Q: What does PET-MAD-S 1.6 (machine-learned potential) give for MgSiPAs in R3m, #160 (+1.5% biaxial strain in the (0001) plane)?
A: The strain energy is 3.413 meV per atom and the average in-plane normal stress (+ tensile, − compressive) is 1.566 GPa.

Task: estimate the PET-MAD-S 1.6 (machine-learned potential) result for phenacite-type Ge3N4 (-2% uniaxial strain along [0001]).
Answer: strain energy 6.303 meV per atom and uniaxial stress (tension positive) -8.162 GPa

Task: estimate the PET-OMAD-S (machine-learned potential) result for Pt3CaSrO8 in R3m, #160 (-0.8% uniaxial strain along [11-20]).
Answer: strain energy 0.385 meV per atom and uniaxial stress (tension positive) -1.128 GPa

Task: estimate the PET-OMAD-S (machine-learned potential) result for w-BN (-0.75% biaxial strain in the (0001) plane).
Answer: strain energy 2.172 meV per atom and average in-plane normal stress (+ tensile, − compressive) -8.003 GPa

Task: estimate the hybrid DFT (HSE06) result for MnNaH3 in Pm-3m, #221 (+1.5% biaxial strain in the (111) plane) (remark: not the ground state; doubtful: it includes the strain energy of another functional's geometry).
Answer: strain energy -4.926 meV per atom

Q: What does rev-vdW-DF2 give for β-SnF2 (-2% uniaxial strain along [100])?
A: The strain energy is 0.602 meV per atom and the uniaxial stress (tension positive) is -0.242 GPa.

Q: What does DFT-PBEsol give for PtS in P42/mmc (+5.4% shear strain between [110] and [001])?
A: The strain energy is 4.744 meV per atom and the shearing stress (τ) is 1.554 GPa.

Q: What does PET-OMAD-S (machine-learned potential) give for antifluorite Li2Te in Fm-3m (-4.5% uniaxial strain along [001])?
A: The strain energy is 4.886 meV per atom and the uniaxial stress (tension positive) is -1.670 GPa.

Task: estimate the PET-OMat-S (machine-learned potential) result for AlPtMo6 in Pm-3, #200 (-3% uniaxial strain along [110]).
Answer: strain energy 9.587 meV per atom and uniaxial stress (tension positive) -6.668 GPa

Q: What does DFT-PBEsol give for corundum-type Ta2Mg4O9 (+1.2% biaxial strain in the (11-20) plane)?
A: The strain energy is 2.503 meV per atom and the average in-plane normal stress (+ tensile, − compressive) is 3.345 GPa.

Task: estimate the MACE-MPA-0 (machine-learned potential) result for SnNiCu2 in Pm, #6 (-1% uniaxial strain along [100]).
Answer: strain energy 0.504 meV per atom and uniaxial stress (tension positive) -1.171 GPa

Q: What does SevenNet-0 (machine-learned potential) give for delafossite CuYO2 in R-3m, #166 (-0.5% uniaxial strain along [0001])?
A: The strain energy is 0.239 meV per atom and the uniaxial stress (tension positive) is -0.973 GPa.

Task: estimate the DFT (LDA) result for CuPt-ordered GaInSb2 (+1% biaxial strain in the (0001) plane).
Answer: strain energy 1.972 meV per atom and average in-plane normal stress (+ tensile, − compressive) 0.973 GPa

Q: What does DFT-PBEsol give for GaIn2ScO6 in R3, #146 (+2% uniaxial strain along [1-100], other dimensions held)?
A: The strain energy is 4.077 meV per atom and the uniaxial stress (tension positive) is 6.007 GPa.

Q: What does PET-OMAD-S (machine-learned potential) give for MoWGe2Si2 in Cmmm, #65 (+1.5% shear strain between [100] and [010])?
A: The strain energy is 1.417 meV per atom and the shearing stress (τ) is 2.185 GPa.

Task: estimate the PBE+D3(BJ) result for Mo4S4Se3Te in P3m1, #156 (+1.5% biaxial strain in the (0001) plane).
Answer: strain energy 5.818 meV per atom and average in-plane normal stress (+ tensile, − compressive) 3.352 GPa

Q: What does DFT-PBE give for natrite (Na2CO3) (-1.5% biaxial strain in the (001) plane)?
A: The strain energy is 2.129 meV per atom and the average in-plane normal stress (+ tensile, − compressive) is -1.711 GPa.

Q: What does PET-OMAD-S (machine-learned potential) give for MgLi6Cl8 in Fm-3m, #225 (-2.25% biaxial strain in the (110) plane, other dimensions held)?
A: The strain energy is 4.198 meV per atom and the average in-plane normal stress (+ tensile, − compressive) is -1.832 GPa.

Task: estimate the PET-OMAD-S (machine-learned potential) result for AlGaP2 in P-4m2, #115 (+1% biaxial strain in the (001) plane).
Answer: strain energy 1.479 meV per atom and average in-plane normal stress (+ tensile, − compressive) 1.162 GPa

Task: estimate the PBE+D3(BJ) result for alpha-CaF2 (-1.5% uniaxial strain along [110]).
Answer: strain energy 1.223 meV per atom and uniaxial stress (tension positive) -1.405 GPa

Task: estimate the SevenNet-l3i5 (machine-learned potential) result for Ru2BiKO6 in Imm2, #44 (-4.5% uniaxial strain along [001]).
Answer: strain energy 8.583 meV per atom and uniaxial stress (tension positive) -5.200 GPa

Task: estimate the PET-OMat-S (machine-learned potential) result for GeS in R3m, #160 (+1.5% biaxial strain in the (0001) plane, other dimensions held).
Answer: strain energy 3.465 meV per atom and average in-plane normal stress (+ tensile, − compressive) 1.654 GPa

Task: estimate the PET-OMAD-S (machine-learned potential) result for GeSi5 in P3m1, #156 (+1% biaxial strain in the (0001) plane).
Answer: strain energy 2.360 meV per atom and average in-plane normal stress (+ tensile, − compressive) 1.841 GPa

Task: estimate the SevenNet-0 (machine-learned potential) result for In2ScAlN4 in R3m (+0.5% biaxial strain in the (0001) plane).
Answer: strain energy 0.646 meV per atom and average in-plane normal stress (+ tensile, − compressive) 1.787 GPa